Calculated properties

V$_{2}$TaNbO$_{8}$ (Imm2), FM state
functional: r2SCAN
magnetic moment: 0.3 μB per atom

La$_{7}$Mn$_{2}$Al (P4/mbm)
functional: PBE
magnetic moment: 0.4 μB per atom

Mn2GaB2 (Cmmm)
functional: PBEsol
magnetic moment: 0.1 μB per atom

VHfS$_{2}$Se$_{2}$, two-dimensional (2D) nanosheet, ε = +2% along the shortest lattice translation, zero transverse strain
functional: PW91
magnetic moment: 0.2 μB per atom

La$_{2}$NiO$_{4}$ (Fmmm), +1.5% shear deformation between [110] and [001]
functional: r2SCAN
magnetic moment: 0.0 μB per atom

L12 TiZn$_{3}$ (Pm-3m), using the VZn$_{3}$ cell parameters
functional: rSCAN
magnetic moment: 0.1 μB per atom

Mn$_{2}$PdAu (Fm-3m)
functional: rVV10
remark: not the ground state
magnetic moment: 2.1 μB per atom

SbVSe$_{4}$, two-dimensional (2D) nanosheet
functional: PBE
magnetic moment: 0.1 μB per atom